Computed values

InAlP2 [Pmm2], neutral Al vacancy (VAl) (site 3 of 3), 24 atoms per supercell, pure elements as reference | HSE (remark: doubtful: it includes the strain energy of another functional's geometry) | formation energy: 5.8 eV
cation-ordered orthorhombic zinc titanium nitride(010) surface, film 9.7 angstroms in thickness | GGA-PBEsol | calculated smallest direct gap: 2.131 eV
BeCd3Se4 [P-43m], Ga-for-Cd substitution (GaCd), site fraction 1/12 | vdW-DF3-opt1 | substitution energy: 0.9 eV
MgV2ZrO6 [R3], neutral O vacancy (Vac_{O}) (site 2 of 2), 40-atom supercell | r2SCAN+rVV10 | net spin moment of the cell: 16 μB | largest spin moment on one atom: 1.717 μB
MgCu2Se2(11-20) surface [R-3m], film 3.9 angstroms in thickness | r²SCAN | electron affinity: 3.4 eV
InAlSe2 [R3m] | PET-OMat-S (machine-learned potential) | volume: 24 Å³ per atom
Zr2MoGe2 [P4/mbm] | GGA-PBEsol | formation energy: -0.8 eV per atom
Y2CS [R-3m], N-for-C substitution (NC), site fraction 1/7 | r²SCAN | lattice constant a: 3.705 Å | lattice constant c: 18.99 Å | mean distance from the doped site to its 6 nearest neighbours: 2.524 Å | change in volume per atom: -1.170 %